First-principles data

| Crystal | Symmetry | System | Functional | Remark | Step formation energy per period [meV] | Step formation energy per length [meV/Å] |
|---|---|---|---|---|---|---|
| Ir (iridium) | Fm-3m | A step (close-packed, with a square microfacet) on the (111) surface, one atomic layer in height, derived from (112) without reconstruction, steps separated by terraces of width 6.3 Å | PBEsol | the same calculation in r2SCAN+rVV10 missed its lab check | 738 | 272.1 |